Simulation summary

We ran r²SCAN on an O atom (bonded to 1 In, 2 Ga and 1 Zn; 2.82 Å from the defect) at interstitial H (charge +1; as a hydroxyl; nearest metals Ga at 2.5 Å, Ga at 2.6 Å, Zn at 2.6 Å, In at 2.7 Å and Ga at 2.9 Å) in low-density amorphous structure of InGaZnO4 at 5.24 grams per cubic centimetre (remark: such values missed their lab check; a learned potential made the glass) and found that its quadrupole coupling C_Q of ¹⁷O is -2.59 MHz and its field-gradient asymmetry η is 0.41.